{"formula": "filled Re3B-type NPV₃", "xc": "DFT (r2SCAN)", "principal component of the electric field gradient at the phosphorus site [×10²¹ V/m²]": -1.15, "P-site field-gradient asymmetry parameter": 0.71, "principal component of the electric field gradient at the nitrogen site [×10²¹ V/m²]": -1.68, "N-site field-gradient asymmetry parameter": 0.39, "magnitude of C_Q(N) [MHz]": 0.829, "highest zero-field quadrupole resonance frequency of the N nuclei [MHz]": 0.703}
{"formula": "MgNiRhSc", "sg": "P4mm", "xc": "DFT (r2SCAN)", "average Sc Bader charge [e]": 1.52, "average Mg Bader charge [e]": 1.56, "average Ni Bader charge [e]": -1.39, "average Rh Bader charge [e]": -1.69}
{"formula": "CuLaP₂Pd", "sg": "I4̄m2", "xc": "DFT (r2SCAN)", "principal component of the electric field gradient at the lanthanum site [×10²¹ V/m²]": 0.04, "La-site field-gradient asymmetry parameter": 0.00, "magnitude of C_Q(La) [MHz]": 0.214, "highest zero-field quadrupole resonance frequency of the La nuclei [MHz]": 0.046, "principal component of the electric field gradient at the copper site [×10²¹ V/m²]": 0.32, "Cu-site field-gradient asymmetry parameter": 0.00}
{"formula": "Ag₉Ga₂Sr₃", "sg": "Immm", "xc": "DFT (r2SCAN)", "interband ε_2 at 3 eV": 4.1, "interband ε_2 at 5 eV": 4.0}
{"formula": "BiCuO₈W₂", "sg": "P1̄", "xc": "DFT (r2SCAN)", "elastic tensor component C44 [GPa]": 51.9, "elastic tensor component C55 [GPa]": 54.3, "elastic tensor component C66 [GPa]": 49.4, "elastic tensor component C14 [GPa]": 10.6, "elastic tensor component C15 [GPa]": 15.5, "elastic tensor component C16 [GPa]": -9.0}
{"formula": "MgAu2Zn4", "sg": "R-3m", "xc": "DFT (r2SCAN)", "bare intraband plasma frequency ħω_p [eV]": 7.78, "lowest bare plasma energy over all polarisations [eV]": 5.98, "energy of the lowest plasmon mode [eV]": 10.23, "plasmonic figure of merit −ε′/ε″ at 633 nm": 1.4, "solar energy absorption of an opaque layer [%]": 21, "daylight transmittance of a 10 nm film [%]": 35}
{"formula": "S₅Sr₂TeZn", "sg": "Cmc2₁", "xc": "r2SCAN shifted to the HSE06 gap", "calculated absorption onset relative to the band gap [eV]": 0.62, "direct-transition absorption onset at α = 10 × 10⁴ cm⁻¹ [eV]": 2.36, "α_dir(589 nm) [per μm]": 4.8, "η_max of an ideal 0.5 μm thick solar cell (direct transitions only) [%]": 17.1}
{"formula": "V2RhAu", "sg": "P4/mmm", "xc": "DFT (r2SCAN)", "formation energy per atom [eV atom⁻¹]": -0.24}
{"formula": "AlNbNi₆", "sg": "P6̄m2", "xc": "DFT (r2SCAN)", "n(Nb 4d) per atom summed over filled states": 4.4, "band center ε_4d − E_F of occupied Nb states [eV]": -3.37, "n(Ni 3d) per atom summed over filled states": 8.8, "band center ε_3d − E_F of occupied Ni states [eV]": -2.09, "n(Al 3p) per atom summed over filled states": 2.5, "band center ε_3p − E_F of occupied Al states [eV]": -4.15}
{"formula": "Au₃In₂Pd₂", "sg": "C2/m", "xc": "DFT (r2SCAN)", "reflectivity for light of wavelength 450 nm [%]": 51, "reflectivity for light of wavelength 550 nm [%]": 57, "reflectivity for light of wavelength 633 nm [%]": 68, "reflectivity for light of wavelength 650 nm [%]": 69}
{"formula": "L12 Au₃Li", "xc": "DFT (r2SCAN)", "calculated E_g^SOC [eV]": 0.00}
{"formula": "ZrPdAl", "sg": "P63/mmc", "xc": "DFT (r2SCAN)", "ρ × λ (worst axis) [×10⁻¹⁶ Ω m²]": 28.3}
{"formula": "CaIn₄MnSe₈", "sg": "R3m", "xc": "r2SCAN+rVV10", "formation energy per atom [eV atom⁻¹]": -0.88}
{"formula": "FO₅V₃", "sg": "P1̄", "xc": "r2SCAN+U", "first-neighbor distance r(V–O) [angstrom]": 1.72, "first-neighbor distance r(V–F) [angstrom]": 2.00}
{"formula": "NaScGa2I6", "sg": "R3", "xc": "r2SCAN+rVV10", "formation energy per atom [eV atom⁻¹]": -0.94}
{"formula": "Na2Be2Si3O9", "sg": "Pnma", "xc": "DFT (r2SCAN)", "non-SOC r2SCAN band gap [eV]": 5.32}
{"formula": "Br₅CsNaNp", "sg": "C2/c", "xc": "r2SCAN+U", "magnetization M [μB per atom]": 0.50}
{"formula": "CaIn6Sn2", "sg": "P-3m1", "xc": "DFT (r2SCAN)", "average volume per atom [Å^3/atom]": 26.7}
{"formula": "Co₂GaLa", "sg": "R3̄m", "xc": "DFT (r2SCAN)", "reflectivity for light of wavelength 450 nm [%]": 51, "reflectivity for light of wavelength 550 nm [%]": 56, "reflectivity for light of wavelength 633 nm [%]": 58, "reflectivity for light of wavelength 650 nm [%]": 59}
{"formula": "AgCaP", "sg": "Pnma", "xc": "DFT (r2SCAN)", "electron effective mass along c [m_0]": 0.24, "effective electron mass in the b direction [m_0]": 0.27, "m_e* along a [m_0]": 0.29}
{"formula": "Ba₇Na₃Pt₂", "sg": "Cmmm", "xc": "DFT (r2SCAN)", "ratio of absorption cross-section to particle volume for a small sphere suspended in water at wavelengths of 400 to 700 nm [μm²/μm³]": 48, "ratio of absorption cross-section to particle volume for a small sphere suspended in water at wavelengths of 700 to 1350 nm [μm²/μm³]": 9.4}
{"formula": "GaMg", "sg": "C2/m", "xc": "DFT (r2SCAN)", "real part of the relative permittivity at 633 nm": -29, "ε″(633 nm)": 22}
{"formula": "Ca₂InIr₄Sn₃", "sg": "P4̄m2", "xc": "DFT (r2SCAN)", "magnitude of C_Q(In) [MHz]": 53.5, "highest zero-field quadrupole resonance frequency of the In nuclei [MHz]": 8.92}
{"formula": "BaO₂Zn", "sg": "Pna2₁", "xc": "DFT (r2SCAN)", "average Ba Bader charge [e]": 1.52, "average Zn Bader charge [e]": 1.22, "average O Bader charge [e]": -1.37}